Computed values

1. HF + Si(OH)(NH2)3 → NH3 + SiF(OH)(NH2)2 (in water), 1 mol dm⁻³ in pure water, undissociated forms, no explicit solvent: LC-ωPBE-D3(BJ)/SMD//B3LYP-D4 (remark: checked against only a few measurements; the continuum hydrates HF too weakly) Gibbs free energy of reaction at 25 °C -90.5 kJ/mol
2. 2H-tungsten diselenide (space group P63/mmc), Ti(W) center: r²SCAN+rVV10 with HSE06 band edges (remark: less sure for a partly filled d or f shell; this method missed its lab check) (-2/-1) CTL above the VBM 0.81 eV, (-2/-1) CTL below the CBM 0.69 eV
3. amorphous In-Ga-Zn oxide (In:Ga:Zn = 4:1:1), O atom (bonded to 2 In and 1 Ga; to 2 In, 1 Ga and 1 Zn without the defect; 2.84 Å from the defect) at an O vacancy holding one H (charge +1; as H on metal; the missing O was bonded to 1 In and 2 Ga; nearest metals Ga at 1.8 Å, In at 2.3 Å, Ga at 2.7 Å, In at 3.6 Å and In at 3.6 Å): LAK on r²SCAN geometries (remark: such values missed their lab check; a learned potential made the glass) ¹⁷O quadrupolar coupling constant C_Q 4.00 MHz
4. CH3NCCH/CoAl(110) with mixed Al/Co termination: rev-vdW-DF2 Bader charge on the adsorbate (net) -1.71 e, ΔΦ upon adsorption (1 adsorbate per 0.91 nm²) -0.79 eV, wavenumber of the stiffest harmonic adsorbate mode 3023 cm⁻¹